DFT results

Formula, Case, Theory, Remark, Result
"rearranged form of amorphous InGaZnO4 with OH, then modified (OH replaced by Cl: 3.4 per nm²)", "recoil ejection of InCl from the surface, kick along the outward normal to the group InCl as a whole, which has 4 In-O bonds to the surface and whose In lies 1.89 Å below the highest atom, 1.16 nm² cell at 0 K, one trajectory after a recoil of 14.02 eV, the departing fragment being the kicked atoms with any ligands that hung on them, less any that have broken away", r²SCAN molecular dynamics, a learned potential made the glass, vertical rise of the escaping fragment at 13.3 fs 0.55 angstrom; vertical rise of the escaping fragment at 25.3 fs 1.02 angstrom; vertical rise of the escaping fragment at 40.3 fs 1.55 angstrom; vertical rise of the escaping fragment at 55.3 fs 2.02 angstrom; vertical rise of the escaping fragment at 73.3 fs 2.51 angstrom; vertical rise of the escaping fragment at 95.8 fs 3.02 angstrom
"rearranged form of amorphous Al2O3 with F, then modified (O replaced by 2 F: 1.8 per nm²)", "recoil ejection of AlF from the surface, 13.15 eV recoil of AlF as a whole along the outward surface normal, 1 Al-O and 3 Al-F bonds to the surface, Al 1.46 Å below the highest atom, 1.11 nm² cell, 0 K, single trajectory, departing fragment = kicked atoms plus any ligands still attached, minus any atoms that broke away", r²SCAN molecular dynamics, a learned potential made the glass, vertical rise of the escaping fragment at 7.32 fs 0.53 angstrom; vertical rise of the escaping fragment at 15.04 fs 1.03 angstrom; vertical rise of the escaping fragment at 23.94 fs 1.51 angstrom; vertical rise of the escaping fragment at 38.11 fs 2.07 angstrom; vertical rise of the escaping fragment at 55.69 fs 2.53 angstrom; vertical rise of the escaping fragment at 76.81 fs 3.04 angstrom
"α-cristobalite SiO2(101) with 4.9 single silanols per nm², then modified (added HF: 4.9 per nm²)", "recoil ejection of F from the surface, kick along the outward normal to the F atom, which has no covalent bonds to the surface and lies 1.97 Å below the highest atom, 1.63 nm² cell at 0 K, one trajectory after a recoil of 3.608 eV, the departing fragment being the kicked atoms with any ligands that hung on them, less any that have broken away", r²SCAN molecular dynamics, "may be off, as the trajectory didn't conserve energy well", vertical rise of the escaping fragment at 98.86 fs 3.51 angstrom; vertical rise of the escaping fragment at 115.78 fs 4.01 angstrom; vertical rise of the escaping fragment at 133.27 fs 4.51 angstrom; vertical rise of the escaping fragment at 151.78 fs 5.01 angstrom; vertical rise of the escaping fragment at 172.07 fs 5.51 angstrom
"rearranged form of bare β-Ga2O3(010), then modified (O replaced by 2 Cl: 0.7 per nm²)", "recoil ejection of GaCl from the surface, kick along the outward normal to the group GaCl as a whole with ligands that it shared with its neighbours, which has 3 Ga-O and 1 Cl-Ga bonds to the surface and whose Ga lies 0.93 Å below the highest atom, 1.37 nm² cell at 0 K, one trajectory after a recoil of 10.31 eV, the departing fragment being the kicked atoms with any ligands that hung on them, less any that have broken away", r²SCAN molecular dynamics, -, vertical rise of the escaping fragment at 13.49 fs 0.57 angstrom; vertical rise of the escaping fragment at 26.52 fs 1.05 angstrom; vertical rise of the escaping fragment at 42.05 fs 1.52 angstrom; vertical rise of the escaping fragment at 62.44 fs 2.03 angstrom; vertical rise of the escaping fragment at 85.98 fs 2.53 angstrom; vertical rise of the escaping fragment at 112.21 fs 3.02 angstrom
"m-ZrO₂(1̄11) surface, modified from bare by replacing O with 2 F (6.8 nm⁻²)", "recoil ejection of ZrF from the surface, outward-normal kick to the whole ZrF group incl. shared ligands, 4 Zr-O, 3 Zr-F and 1 F-Zr bonds to the surface, Zr 2.95 Å below the highest atom, 1.33 nm² cell, 0 K, one trajectory, 14.21 eV recoil, departing fragment = kicked atoms plus ligands that stayed on them, minus any that broke away", r²SCAN molecular dynamics, "may be off, as the trajectory didn't conserve energy well", vertical rise of the escaping fragment at 10.39 fs 0.51 angstrom; vertical rise of the escaping fragment at 22.52 fs 1.03 angstrom; vertical rise of the escaping fragment at 36.25 fs 1.55 angstrom; vertical rise of the escaping fragment at 50.49 fs 2.01 angstrom; vertical rise of the escaping fragment at 67.66 fs 2.52 angstrom; vertical rise of the escaping fragment at 86.18 fs 3.01 angstrom
"hydroxylated monoclinic HfO2(001), with 7.6 bridging OH per nm², then modified (OH replaced by F: 5.7 per nm²)", "recoil ejection of HfF from the surface, kick along the outward normal to the group HfF as a whole with ligands that it shared with its neighbours, which has 4 Hf-O, 1 Hf-F and 1 F-Hf bonds to the surface and whose Hf lies 1.16 Å below the highest atom, 1.06 nm² cell at 0 K, one trajectory after a recoil of 16.4 eV, the departing fragment being the kicked atoms with any ligands that hung on them, less any that have broken away", r²SCAN molecular dynamics, "may be off, as the trajectory didn't conserve energy well", vertical rise of the escaping fragment at 13.3 fs 0.52 angstrom; vertical rise of the escaping fragment at 28.3 fs 1.04 angstrom; vertical rise of the escaping fragment at 43.3 fs 1.51 angstrom; vertical rise of the escaping fragment at 62.8 fs 2.03 angstrom; vertical rise of the escaping fragment at 85.3 fs 2.50 angstrom; vertical rise of the escaping fragment at 118.3 fs 3.01 angstrom